DFT results

formula  case  functional  remark  result
reaction CF3C(O)2CHC(CF3)O* → hfac* + O* on Rh(111)  hfac: hexafluoroacetylacetonate  RPBE//rev-vdW-DF2  not checked against measurements  reaction energy with each species adsorbed separately -0.65 eV
CpH adsorbed on Ni-terminated δ-Ni2Si(100) (axes b < a < c)  -  detailed balance with unit sticking on optB88-vdW//rev-vdW-DF2  the same calculation in rev-vdW-DF2 missed its lab check on binding energies  log10 k_des(200 °C) in s⁻¹ -3.3; log10 k_des(300 °C) in s⁻¹ 0.3; log10 k_des(400 °C) in s⁻¹ 2.9
gas-phase reaction GaH3 + NH3 → GaH2(NH2) + H2  -  r2SCAN-D4//PBE0-D3(BJ)  not checked against measurements; the barrier from the reactants' complex may be much higher  one-step enthalpic barrier at 298 K, measured from the isolated reactants 43.5 kJ mol⁻¹
an isolated pair of neutral Rh and Pt atoms  lowest electronic state found, head-on collision, by centre-of-mass energy  scalar-relativistic LDA  not checked against measurements  turning-point distance for a collision energy of 300 eV 0.964 Å; turning-point distance for a collision energy of 1000 eV 0.735 Å; turning-point distance for a collision energy of 3000 eV 0.541 Å